DFT results

crystal & space group & method & states at the Fermi level [per eV per atom] \\
\hline
Sr$_{2}$ZrPt$_{4}$Sn$_{3}$ & P$\bar{4}$m2 & r2SCAN meta-GGA & 0.54 \\